Computed values

Formula	Space group	Method	Result
UScO4	P4/mmm, no. 123	HSE06	calculated bandgap energy 2.03 eV
lithium tetrahydroberyllate	I41/a, no. 88	r2SCAN	net magnetization 0.00 μB/atom